r²SCAN+rVV10 gives trigonal Sr2TeBrCl (P3m1, no. 156) a Sr2TeBr2–Sr2TeCl2 mixing energy (P-3m1 endmembers as reference) of 5.961 meV atom⁻¹.